hcp hafnium metal, biaxially strained by +1% in the (0001) plane
functional: GGA-PBEsol
(0001) out-of-plane strain: -0.677 %

half-Heusler TaCoSn (F-43m)
functional: LDA
formation energy: -0.37 eV per atom